Cs3SnS3 (space group C2/c) by r²SCAN+rVV10 => atomic volume 35.5 Å^3/atom
MnTi(BO3)2 (space group R-3) by r²SCAN+U => mean Bader basin volume V_Bader of Mn 9.9 Å³, mean Bader basin volume V_Bader of Ti 6.8 Å³, mean Bader basin volume V_Bader of B 1.5 Å³, mean Bader basin volume V_Bader of O 12.7 Å³
MgZrRh (space group P4/nmm) by r²SCAN => mean Bader basin volume V_Bader of Mg 7.2 Å³, mean Bader basin volume V_Bader of Zr 16.3 Å³, mean Bader basin volume V_Bader of Rh 30.9 Å³
CsCuCl3 (space group C2/m) by r²SCAN+rVV10 => spontaneous magnetization 0.089 T
C6Te2F12 (space group P21/c) by r²SCAN+rVV10 => mean Bader basin volume V_Bader of C 4.9 Å³, mean Bader basin volume V_Bader of Te 35.9 Å³, mean Bader basin volume V_Bader of F 14.2 Å³
AcCrOSe2 (space group C2/m) by r²SCAN => mean Bader basin volume V_Bader of Cr 10.7 Å³, mean Bader basin volume V_Bader of Ac 22.1 Å³, mean Bader basin volume V_Bader of O 13.1 Å³, mean Bader basin volume V_Bader of Se 27.8 Å³
La3Ga4Si6 (space group P-3m1) by r²SCAN => electron occupation of the 5d subshell per lanthanum atom 2.2, centroid of the occupied La 5d PDOS (EF = 0) -2.61 eV, electron occupation of the 4f subshell per lanthanum atom 0.2, centroid of the occupied La 4f PDOS (EF = 0) -1.69 eV, electron occupation of the 4s subshell per gallium atom 1.0, centroid of the occupied Ga 4s PDOS (EF = 0) -7.14 eV
K3NpO2F5 (space group I41/a) by r²SCAN => shortest Np–O distance 1.80 Å, shortest Np–F distance 2.23 Å, shortest K–F distance 2.53 Å